Bi₃NbO₇ (C222₁) by LDA (remark: doubtful: it includes the strain energy of another functional's geometry) → E_form -2.12 eV/atom